Calculated properties

Task: estimate the r2SCAN+rVV10//rev-vdW-DF2 result for the decomposition of chemisorbed or physisorbed SiF3N(CH3)2 to surface-bound SiF2N(CH3)2 and F on Ni/Si-terminated NiSi(111) (remark: the same calculation in rev-vdW-DF2 missed its lab check; the saddle is mainly another motion than the bond's breaking).
Answer: forward activation barrier from the adsorbed reactant 0.54 eV and ETS relative to the gas-phase reactant -0.33 eV